DFT results

Al3InP4 (#215), Ca-for-In substitution (Ca_In), alloy with an ordered atomic arrangement / r²SCAN / Bader charge of the Ca atom in charge state -1 1.42 e